{"formula": "dmbd adsorbed on Ru(10-11)", "case": "dmbd: 2,3-dimethylbutadiene", "xc": "rev-vdW-DF2", "remark": "this method missed its lab check", "adsorbate binding energy (negative = attractive) [eV]": -2.74, "formation energy ΔE_f with respect to gaseous CH4 and H2 [eV]": 3.06}
{"formula": "Zr(NMe2)4 adsorbed on Si(100)-(2×1), with one F on each dimer atom", "case": "adsorbed without dissociation, 0.85/nm²", "xc": "r2SCAN+rVV10", "remark": "not checked against measurements; at best metastable, as a reacted form is lower in r2SCAN+rVV10", "electronic adsorption energy ΔE_ads, exothermic negative [eV]": -1.53}
{"formula": "SiMe3(NMe2) adsorbed on fluorinated α-Al2O3(0001), with 15.3 bridging F per nm²", "case": "adsorbed without dissociation, 0.73/nm²", "xc": "RPA+rSE@PBEsol//r2SCAN+rVV10", "remark": "not checked against measurements", "electronic adsorption energy ΔE_ads, exothermic negative [eV]": -0.41}
{"formula": "atomic Cl adsorbed on α-quartz SiO2(0001) with 9.7 geminal silanols per nm²", "case": "coverage 0.70 per nm²", "xc": "r2SCAN+rVV10", "remark": "this method missed its lab check", "electronic adsorption energy ΔE_ads, exothermic negative [eV]": -0.42, "adsorption energy per half Cl2 molecule consumed, free Cl2 as reference [eV]": 0.89}
{"formula": "(3-dimethylaminopropyl)dimethylindium adsorbed on bare Cu(111)", "case": "coverage 1.14 per nm², intact", "xc": "vdW-DF2", "remark": "the same calculation in r2SCAN+rVV10 missed its lab check; partly dissociated, with a bond stretched by over 18%; at best metastable, as a reacted form is lower in r2SCAN+rVV10", "electronic adsorption energy ΔE_ads, exothermic negative [eV]": -0.59}
{"formula": "NF3 adsorbed on the hydroxylated (-111) surface of monoclinic HfO2 carrying 2.3 terminal OH, 2.3 bridging OH and 2.3 H2O per nm²", "case": "adsorbed without dissociation, 0.76/nm²", "xc": "HSE06-D3//r2SCAN+rVV10", "remark": "not checked against measurements; at best metastable, as a reacted form is lower in r2SCAN+rVV10", "electronic adsorption energy ΔE_ads, exothermic negative [eV]": -0.31}
{"formula": "SiCl2 adsorbed on Si-terminated CoSi2(111) with 16.1 × 10¹⁴ atoms/cm² of predeposited Si", "case": "in-plane cell area 1.12 nm²", "xc": "optB88-vdW//rev-vdW-DF2", "remark": "the same calculation in rev-vdW-DF2 missed its lab check on clean surfaces", "adsorbate binding energy (negative = attractive) [eV]": -1.69, "weakening of adsorption relative to the clean surface (positive if weaker) [eV]": 0.49}
{"formula": "SiH2Cl2 adsorbed on Mo(111)", "xc": "optB88-vdW//rev-vdW-DF2", "remark": "the same calculation in rev-vdW-DF2 missed its lab check; some starts fell apart, so it may be short-lived", "adsorbate binding energy (negative = attractive) [eV]": -1.95, "formation energy E_f with respect to gaseous HCl, SiH4 and H2 [eV]": -3.60}
{"formula": "SiHMe3 adsorbed on β-Si3N4(0001) with 6.0 F and 6.0 NH per nm²", "case": "coverage 0.67 per nm², intact", "xc": "HSE06-D3//r2SCAN+rVV10", "remark": "not checked against measurements", "electronic adsorption energy ΔE_ads, exothermic negative [eV]": -0.63}
{"formula": "(CH3)3CNH2 adsorbed on the Rh (111) facet", "xc": "r2SCAN+rVV10//rev-vdW-DF2", "remark": "the same calculation in rev-vdW-DF2 missed its lab check; the slab's lower magnetic state isn't used", "adsorbate binding energy (negative = attractive) [eV]": -1.67, "formation energy E_f with respect to gaseous CH4, NH3 and H2 [eV]": 1.26}